hexagonal NbHfN2 (P-6m2)
functional: PBEsol
volume: 10.9 Å3/atom

Ba2FeTaO6 (P4/mmm), -2.4% uniaxial strain along [100]
functional: MACE-MPA-0 (machine-learned potential)
remark: not the ground state
E_strain: 5.862 meV atom⁻¹
longitudinal stress in uniaxial tension (+) or compression (−): -5.801 GPa